DFT-r2SCAN gives a Cu dopant on a B site in c-BAs (lowest formation energy configuration for each q) (remark: not checked against measurements) a V_rel (q = -1, EF = VBM) of 11.2 Å3, a charge-state -1 relaxation volume, Fermi level pinned to the conduction band edge of 12.3 Å3, a lower bound over defect orientations of the formation energy change per unit tensile biaxial strain in the (001) plane, charge -1, Fermi level at VBM of -227 meV/%, a (dE_f/dε_∥)_max over orientations, (001) biaxial strain, tension positive, q = -1, EF = E_VBM of -113 meV/%, a strain derivative of the defect formation energy for uniaxial stress along [110] (tensile strain positive), charge state -1, EF at the VBM, minimum over defect orientations of -112 meV/% and a max. dE_f/dε over orientations (uniaxial stress ∥ [110], tensile ε > 0, q = -1, EF = E_VBM) of -55 meV/%. DD-r²SCAN predicts that La on Zr's site next to N on O's site in monoclinic ZrO2 (P21/c) (in its lowest form at each charge) (remark: not checked against measurements) has a V_rel (q = +1, EF = VBM) of 16.9 Å3 and a charge-state +1 relaxation volume, Fermi level pinned to the conduction band edge of 17.2 Å3. DFT-r2SCAN predicts that helium trapped by the silicon vacancy in tungsten silicide (I4/mmm) (He coordinated by 9 Si and 5 W) (remark: rough, from a coarse k-mesh) has a V_rel of 1.4 Å3. DFT-r2SCAN predicts that the Nb_Sn–Al_Sn pair in tetragonal rutile stannic oxide (global-minimum configuration found for each charge state) (remark: not checked against measurements) has a relaxation volume in charge state 0 of -10.0 Å3, a slope of the defect formation energy versus biaxial strain in the (001) plane (tensile positive) for charge state 0 of 102 meV/% and a ∂E_form/∂ε for [100] uniaxial loading with free lateral relaxation, tensile strain positive, charge 0 of 20 meV/%. DFT-r2SCAN predicts that a Sc_Si center in disilicon dinitride oxide (Cmc21) (global-minimum configuration found for each charge state) (remark: not checked against measurements) has a V_rel (q = +1, EF = VBM) of 11.5 Å3 and a charge-state +1 relaxation volume, Fermi level pinned to the conduction band edge of 22.1 Å3. DFT-r2SCAN predicts that chlorine trapped by the vanadium vacancy in vanadium mononitride (P-6m2) (Cl coordinated by 6 N and 3 V) (remark: rough, from a coarse k-mesh) has a V_rel of 7.2 Å3. DFT-PBEsol predicts that a Ti_i center in C-type yttrium(III) oxide (at the energy minimum of the migration path) (remark: depends on the cell's size; not checked against measurements) has a V_rel (q = +4, EF = VBM) of 21.4 Å3 and a charge-state +4 relaxation volume, Fermi level pinned to the conduction band edge of 37.8 Å3. DFT-r2SCAN predicts that the Ti_Mg–B_Mg pair in magnesia (global-minimum configuration found for each charge state) (remark: not checked against measurements) has a V_rel (q = +3, EF = VBM) of 7.1 Å3, a charge-state +3 relaxation volume, Fermi level pinned to the conduction band edge of 36.5 Å3, a lower bound over defect orientations of the formation energy change per unit tensile biaxial strain in the (001) plane, charge +3, Fermi level at VBM of -113 meV/%, a (dE_f/dε_∥)_max over orientations, (001) biaxial strain, tension positive, q = +3, EF = E_VBM of -81 meV/%, a strain derivative of the defect formation energy for uniaxial stress along [110] (tensile strain positive), charge state +3, EF at the VBM, minimum over defect orientations of -75 meV/% and a max. dE_f/dε over orientations (uniaxial stress ∥ [110], tensile ε > 0, q = +3, EF = E_VBM) of -9 meV/%.